Task: estimate the r2SCAN meta-GGA result for the (11-23) facet of Cr₃Mg₂LuS₈ (space group R-3m) (remark: may be polar).
Answer: γ_surf 0.83 J/m²

Task: estimate the r2SCAN+rVV10 result for the (116) facet of chalcopyrite MgSiAs₂.
Answer: γ_surf 0.97 J/m²

Q: What does r2SCAN meta-GGA give for the (114) surface of TiGa2 (space group I41/amd)?
A: The γ_surf is 1.42 J/m².

Task: estimate the r2SCAN meta-GGA result for the (10-12) facet of Fe₇Mn₂ (space group P-3m1).
Answer: γ_surf 2.25 J/m²